{"compound": "Ge dangling bond with three Ge back-bonds in the near-interface region of Ge(001) covered by GeO₂", "system": "1.5 Å into the Ge from interface 2, total charge 0, reaction: Ge• + H2O → Ge-OH + H", "method": "r2SCAN+rVV10", "remark": "one path at one site in one model; more than one step, with one saddle converged; not checked against measurements", "activation energy of the forward reaction [eV]": 1.63}